RPBE//rev-vdW-DF2 gives the surface step CH3CH2C(O)CHCCHCHCH* + O* → CH3CHC(O)CHCCHCHCH* + OH* on the (0001) face of ruthenium (remark: the barrier may be too low, as DFT didn't follow the whole path) an activation energy relative to the separately adsorbed reactants of 1.08 eV.